Simulation summary

When Hf2PdSb3 (P-4m2) (after r2SCAN structural relaxation) is calculated with PBEsol + Boltzmann transport with a constant relaxation time (remark: the same calculation in r2SCAN missed its lab check on Hall coefficients for a constant mean free path; so anisotropic that a polycrystal's value can lie far from the mean), the ordinary low-field Hall coefficient RH for B ∥ a at 295 K (negative for electrons) is 5.93 ×10⁻¹⁰ m³/C, the RH (ordinary, B → 0, B ∥ c, T = 295 K, negative if electron-like) is -1.24 ×10⁻¹⁰ m³/C and the 295 K ordinary Hall coeff. (low field, avg. over directions, − for electrons, + for holes) is 3.54 ×10⁻¹⁰ m³/C.
When MgIn3 (Pm-3m) (after r2SCAN structural relaxation) is calculated with LAK + Boltzmann transport with a constant relaxation time (remark: the same calculation in r2SCAN missed its lab check on Hall coefficients for a constant mean free path; the mean Hall coefficient's sign depends on the scattering that is assumed), the ordinary RH at 295 K (low-field limit, negative if electron-like) is -0.046 ×10⁻¹⁰ m³/C.
When BaAg2Ge2 (I4/mmm) (after r2SCAN structural relaxation) is calculated with r2SCAN + Boltzmann transport with a constant mean free path (remark: this method missed its lab check; the bands' parts of the mean Hall coefficient nearly cancel, so unequal scattering could change even its sign), the ordinary low-field Hall coefficient RH for B ∥ a at 295 K (negative for electrons) is 0.533 ×10⁻¹⁰ m³/C, the RH (ordinary, B → 0, B ∥ c, T = 295 K, negative if electron-like) is -0.104 ×10⁻¹⁰ m³/C and the 295 K ordinary Hall coeff. (low field, avg. over directions, − for electrons, + for holes) is 0.321 ×10⁻¹⁰ m³/C.
We ran LAK + Boltzmann transport with a constant mean free path on Zr2Au2In (P4/mbm) (r2SCAN structure) (remark: the same calculation in r2SCAN missed its lab check; a component's sign depends on the scattering that is assumed; so anisotropic that a polycrystal's value can lie far from the mean) and found that its ordinary low-field Hall coefficient RH for B ∥ a at 295 K (negative for electrons) is 2.26 ×10⁻¹⁰ m³/C, its RH (ordinary, B → 0, B ∥ c, T = 295 K, negative if electron-like) is -3.60 ×10⁻¹⁰ m³/C and its 295 K ordinary Hall coeff. (low field, avg. over directions, − for electrons, + for holes) is 0.307 ×10⁻¹⁰ m³/C.
When ScAuGe (P63mc) (r2SCAN structure) is calculated with LAK + Boltzmann transport with a constant mean free path (remark: the same calculation in r2SCAN missed its lab check; a component's sign depends on the scattering that is assumed), the ordinary low-field Hall coefficient RH for B ∥ a at 295 K (negative for electrons) is -31.8 ×10⁻¹⁰ m³/C, the RH (ordinary, B → 0, B ∥ c, T = 295 K, negative if electron-like) is 140 ×10⁻¹⁰ m³/C and the 295 K ordinary Hall coeff. (low field, avg. over directions, − for electrons, + for holes) is 25.5 ×10⁻¹⁰ m³/C.
When B2 LuZn (after r2SCAN structural relaxation) is calculated with LAK + Boltzmann transport with a constant mean free path (remark: the same calculation in r2SCAN missed its lab check; the mean Hall coefficient's sign depends on the scattering that is assumed), the ordinary RH at 295 K (low-field limit, negative if electron-like) is 1.24 ×10⁻¹⁰ m³/C.
When LaCo2B2 (I4/mmm) (after r2SCAN structural relaxation) is calculated with PBEsol + Boltzmann transport with a constant mean free path (remark: the same calculation in r2SCAN missed its lab check), the ordinary low-field Hall coefficient RH for B ∥ a at 295 K (negative for electrons) is 0.280 ×10⁻¹⁰ m³/C, the RH (ordinary, B → 0, B ∥ c, T = 295 K, negative if electron-like) is 4.97 ×10⁻¹⁰ m³/C and the 295 K ordinary Hall coeff. (low field, avg. over directions, − for electrons, + for holes) is 1.84 ×10⁻¹⁰ m³/C.
When SrPd5 (P6/mmm) (after r2SCAN structural relaxation) is calculated with PBEsol + Boltzmann transport with a constant relaxation time (remark: the same calculation in r2SCAN missed its lab check on Hall coefficients for a constant mean free path; the mean Hall coefficient's sign depends on the scattering that is assumed), the ordinary low-field Hall coefficient RH for B ∥ a at 295 K (negative for electrons) is -0.626 ×10⁻¹⁰ m³/C, the RH (ordinary, B → 0, B ∥ c, T = 295 K, negative if electron-like) is 0.573 ×10⁻¹⁰ m³/C and the 295 K ordinary Hall coeff. (low field, avg. over directions, − for electrons, + for holes) is -0.226 ×10⁻¹⁰ m³/C.
When ordered Mg0.625Hg0.375 (P6_3/mcm) (after r2SCAN structural relaxation) is calculated with PBEsol + Boltzmann transport with a constant relaxation time (remark: the same calculation in r2SCAN missed its lab check on Hall coefficients for a constant mean free path), the ordinary low-field Hall coefficient RH for B ∥ a at 295 K (negative for electrons) is 4.50 ×10⁻¹⁰ m³/C, the RH (ordinary, B → 0, B ∥ c, T = 295 K, negative if electron-like) is 4.65 ×10⁻¹⁰ m³/C and the 295 K ordinary Hall coeff. (low field, avg. over directions, − for electrons, + for holes) is 4.55 ×10⁻¹⁰ m³/C.
When Ca2Ir2Si (C2/c) (r2SCAN-relaxed structure, b < c < a) is calculated with PBEsol + Boltzmann transport with a constant relaxation time (remark: the same calculation in r2SCAN missed its lab check on Hall coefficients for a constant mean free path; so anisotropic that a polycrystal's value can lie far from the mean), the 295 K ordinary Hall coeff. (low field, avg. over directions, − for electrons, + for holes) is 3.27 ×10⁻¹⁰ m³/C.
We ran HSE06 + Boltzmann transport with a constant mean free path on Pd5InSe (P4/mmm) (after r2SCAN structural relaxation) (remark: the same calculation in r2SCAN missed its lab check) and found that its ordinary low-field Hall coefficient RH for B ∥ a at 295 K (negative for electrons) is -9.08 ×10⁻¹⁰ m³/C, its RH (ordinary, B → 0, B ∥ c, T = 295 K, negative if electron-like) is 0.740 ×10⁻¹⁰ m³/C and its 295 K ordinary Hall coeff. (low field, avg. over directions, − for electrons, + for holes) is -5.81 ×10⁻¹⁰ m³/C.
We ran PBEsol + Boltzmann transport with a constant relaxation time on Hf2Si (I4/mcm) (r2SCAN structure) (remark: the same calculation in r2SCAN missed its lab check on Hall coefficients for a constant mean free path; a component's sign depends on the scattering that is assumed; so anisotropic that a polycrystal's value can lie far from the mean) and found that its ordinary low-field Hall coefficient RH for B ∥ a at 295 K (negative for electrons) is 1.31 ×10⁻¹⁰ m³/C, its RH (ordinary, B → 0, B ∥ c, T = 295 K, negative if electron-like) is 20.9 ×10⁻¹⁰ m³/C and its 295 K ordinary Hall coeff. (low field, avg. over directions, − for electrons, + for holes) is 7.85 ×10⁻¹⁰ m³/C.
We ran PBEsol + Boltzmann transport with a constant mean free path on La2C2Cl (C2/c) (r2SCAN-relaxed structure, b < c < a) (remark: the same calculation in r2SCAN missed its lab check; the mean Hall coefficient's sign depends on the scattering that is assumed; so anisotropic that a polycrystal's value can lie far from the mean; numerically unsure, as it hardly conducts in one direction) and found that its 295 K ordinary Hall coeff. (low field, avg. over directions, − for electrons, + for holes) is 17.7 ×10⁻¹⁰ m³/C.
We ran PBEsol + Boltzmann transport with a constant relaxation time on YAuIn (P-62m) (after r2SCAN structural relaxation) (remark: the same calculation in r2SCAN missed its lab check on Hall coefficients for a constant mean free path; so anisotropic that a polycrystal's value can lie far from the mean) and found that its ordinary low-field Hall coefficient RH for B ∥ a at 295 K (negative for electrons) is 3.46 ×10⁻¹⁰ m³/C, its RH (ordinary, B → 0, B ∥ c, T = 295 K, negative if electron-like) is 71.8 ×10⁻¹⁰ m³/C and its 295 K ordinary Hall coeff. (low field, avg. over directions, − for electrons, + for holes) is 26.2 ×10⁻¹⁰ m³/C.
When La2H5 (I41/amd) (r2SCAN structure) is calculated with PBEsol + Boltzmann transport with a constant relaxation time (remark: the same calculation in r2SCAN missed its lab check on Hall coefficients for a constant mean free path; the mean Hall coefficient's sign depends on the scattering that is assumed), the ordinary low-field Hall coefficient RH for B ∥ a at 295 K (negative for electrons) is 0.316 ×10⁻¹⁰ m³/C, the RH (ordinary, B → 0, B ∥ c, T = 295 K, negative if electron-like) is 12.8 ×10⁻¹⁰ m³/C and the 295 K ordinary Hall coeff. (low field, avg. over directions, − for electrons, + for holes) is 4.49 ×10⁻¹⁰ m³/C.
We ran HSE06 + Boltzmann transport with a constant relaxation time on Li2AgPb (F-43m) (after r2SCAN structural relaxation) (remark: the same calculation in r2SCAN missed its lab check on Hall coefficients for a constant mean free path) and found that its ordinary RH at 295 K (low-field limit, negative if electron-like) is 2.40 ×10⁻¹⁰ m³/C.
When Sc5Sn3 (P6_3/mcm) (after r2SCAN structural relaxation) is calculated with HSE06 + Boltzmann transport with a constant mean free path (remark: the same calculation in r2SCAN missed its lab check; a component's sign depends on the scattering that is assumed), the ordinary low-field Hall coefficient RH for B ∥ a at 295 K (negative for electrons) is -4.62 ×10⁻¹⁰ m³/C, the RH (ordinary, B → 0, B ∥ c, T = 295 K, negative if electron-like) is -3.16 ×10⁻¹⁰ m³/C and the 295 K ordinary Hall coeff. (low field, avg. over directions, − for electrons, + for holes) is -4.13 ×10⁻¹⁰ m³/C.
When Y2Rh3Ge (R-3m) (after r2SCAN structural relaxation) is calculated with HSE06 + Boltzmann transport with a constant mean free path (remark: the same calculation in r2SCAN missed its lab check; so anisotropic that a polycrystal's value can lie far from the mean), the ordinary low-field Hall coefficient RH for B ∥ a at 295 K (negative for electrons) is -1.34 ×10⁻¹⁰ m³/C, the RH (ordinary, B → 0, B ∥ c, T = 295 K, negative if electron-like) is 3.35 ×10⁻¹⁰ m³/C and the 295 K ordinary Hall coeff. (low field, avg. over directions, − for electrons, + for holes) is 0.220 ×10⁻¹⁰ m³/C.
When Lu5Pt3 (P6_3/mcm) (after r2SCAN structural relaxation) is calculated with r2SCAN + Boltzmann transport with a constant relaxation time (remark: this method missed its lab check on Hall coefficients for a constant mean free path; a component's sign depends on the scattering that is assumed), the ordinary low-field Hall coefficient RH for B ∥ a at 295 K (negative for electrons) is 2.52 ×10⁻¹⁰ m³/C, the RH (ordinary, B → 0, B ∥ c, T = 295 K, negative if electron-like) is 0.765 ×10⁻¹⁰ m³/C and the 295 K ordinary Hall coeff. (low field, avg. over directions, − for electrons, + for holes) is 1.94 ×10⁻¹⁰ m³/C.
We ran r2SCAN+SOC + Boltzmann transport with a constant mean free path on YRuB2 (Pnma) (geometry optimized at the r²SCAN level, axis convention b < a < c) (remark: the same calculation in r2SCAN missed its lab check) and found that its ordinary low-field Hall coefficient RH for B ∥ a at 295 K (negative for electrons) is 3.26 ×10⁻¹⁰ m³/C, its ordinary RH at 295 K (H ∥ b, low-field limit, negative if electron-like) is 6.82 ×10⁻¹⁰ m³/C, its RH (ordinary, B → 0, B ∥ c, T = 295 K, negative if electron-like) is 3.00 ×10⁻¹⁰ m³/C and its 295 K ordinary Hall coeff. (low field, avg. over directions, − for electrons, + for holes) is 4.36 ×10⁻¹⁰ m³/C.
When Re3P4 (C2/m) (r2SCAN-relaxed structure, b < c < a) is calculated with r2SCAN + Boltzmann transport with a constant relaxation time (remark: this method missed its lab check on Hall coefficients for a constant mean free path; the mean Hall coefficient's sign depends on the scattering that is assumed; so anisotropic that a polycrystal's value can lie far from the mean), the 295 K ordinary Hall coeff. (low field, avg. over directions, − for electrons, + for holes) is 0.170 ×10⁻¹⁰ m³/C.
When ZrCu2Zn (Fm-3m) is calculated with r2SCAN + Boltzmann transport with electron-phonon scattering (remark: this method missed its lab check on Hall coefficients for a constant mean free path; the phonons aren't converged), the ordinary RH at 295 K (low-field limit, negative if electron-like) is 1.10 ×10⁻¹⁰ m³/C and the phonon-limited μH(295 K) is 5.5 cm² V⁻¹ s⁻¹.
When Hf2Au (I4/mmm) (after r2SCAN structural relaxation) is calculated with PBEsol + Boltzmann transport with a constant relaxation time (remark: the same calculation in r2SCAN missed its lab check on Hall coefficients for a constant mean free path), the ordinary low-field Hall coefficient RH for B ∥ a at 295 K (negative for electrons) is 8.39 ×10⁻¹⁰ m³/C, the RH (ordinary, B → 0, B ∥ c, T = 295 K, negative if electron-like) is 1.90 ×10⁻¹⁰ m³/C and the 295 K ordinary Hall coeff. (low field, avg. over directions, − for electrons, + for holes) is 6.23 ×10⁻¹⁰ m³/C.
We ran r2SCAN + Boltzmann transport with a constant relaxation time on Ni2VGa (Fm-3m) (after r2SCAN structural relaxation) (remark: this method missed its lab check on Hall coefficients for a constant mean free path; the lattice has imaginary phonons at 295 K in one or more functionals) and found that its ordinary RH at 295 K (low-field limit, negative if electron-like) is 1.36 ×10⁻¹⁰ m³/C.